First-principles data

Within rev-vdW-DF2, an ordered monolayer of the alcohol C4H10O (R-OH → RO* + ½ H2, R = butyl) on clean Ir(111) single-crystal surface (5.24 molecules per nm², 1 per cell) (remark: not checked against measurements) is found to have a work function of the uncoated surface of 5.79 eV.
An ordered monolayer of the sulfonic acid C12H26O3S (R-SO3H → RSO3* + ½ H2, R = dodecyl) on clean Au(111) single-crystal surface (4.58 molecules per nm², 1 per cell) was studied in optB88-vdW on rev-vdW-DF2 geometries (remark: not checked against measurements; noisy by about 0.05 eV; without the herringbone reconstruction), where its work function of the uncoated surface equals 5.46 eV.
Within optB88-vdW on rev-vdW-DF2 geometries, an ordered monolayer of the carboxylic acid C19H38O2 (R-COOH → RCOO* + ½ H2, R = octadecyl) on bare W2N(001) crystallizing in the tetragonal β-Mo2N type (5.46 molecules per nm², 1 per cell) (remark: not checked against measurements; noisy by about 0.05 eV) is found to have a work function of the uncoated surface of 4.23 eV.
Within r²SCAN+rVV10 on rev-vdW-DF2 geometries, an ordered monolayer of the thiol C6H6S (R-SH → RS* + ½ H2, R = phenyl) on clean Ti(0001) single-crystal surface (4.49 molecules per nm², 2 per cell) (remark: not checked against measurements; r2SCAN+rVV10's magnetism here may be an artefact) is found to have a work function of the uncoated surface of 4.62 eV.
An ordered monolayer of the thiol C11H24OS (R-SH → RS* + ½ H2, R = 11-hydroxyundecyl) on clean Al(111) single-crystal surface (4.15 molecules per nm², 2 per cell) was studied in BEEF-vdW on rev-vdW-DF2 geometries (remark: not checked against measurements), where its work function of the uncoated surface equals 4.27 eV.
Within optB88-vdW on rev-vdW-DF2 geometries, an ordered monolayer of the carboxylic acid C13H26O2 (R-COOH → RCOO* + ½ H2, R = dodecyl) on bare CoSi2(111), ending in a Si-Co-Si trilayer (4.1 molecules per nm², 2 per cell) (remark: not checked against measurements; noisy by about 0.05 eV) is found to have a work function of the uncoated surface of 5.32 eV.
An ordered monolayer of the phosphonic acid C8H19O3P (R-PO(OH)2 → RPO3* + H2, R = octyl) on clean NiAl(110) surface (4.33 molecules per nm², 1 per cell) was studied in optB88-vdW on rev-vdW-DF2 geometries (remark: not checked against measurements; noisy by about 0.05 eV), where its work function of the uncoated surface equals 4.91 eV.
An ordered monolayer of the thiol C18H38S (R-SH → RS* + H*, R = octadecyl, H* on a surface anion) on clean RuO2(110) surface (2.55 molecules per nm², 1 per cell) was studied in rev-vdW-DF2 (remark: not checked against measurements; r2SCAN+rVV10's magnetism here may be an artefact), where its work function of the uncoated surface equals 5.67 eV.
Within optB88-vdW on rev-vdW-DF2 geometries, an ordered monolayer of the phosphonic acid C7H9O3P (R-PO(OH)2 → RPO3H* + ½ H2, R = benzyl) on clean W(110) single-crystal surface (4.04 molecules per nm², 2 per cell) (remark: not checked against measurements; noisy by about 0.05 eV) is found to have a work function of the uncoated surface of 5.07 eV.